formula  case  theory  remark  ¹⁷O quadrupole coupling constant (C_Q) [MHz]  EFG asymmetry parameter η
amorphous InGaZnO4 of low density (5.24 g/cm³)  O atom (bonded to 2 Ga and 1 Zn; 2.67 Å from the defect) at an O vacancy holding one H (charge +1; as H on metal; the missing O was bonded to 1 In and 2 Zn; nearest metals Zn at 1.8 Å, In at 2.2 Å, Zn at 2.9 Å, Ga at 3.1 Å and Ga at 3.2 Å)  r2SCAN  such values missed their lab check; a learned potential made the glass  -4.62  0.41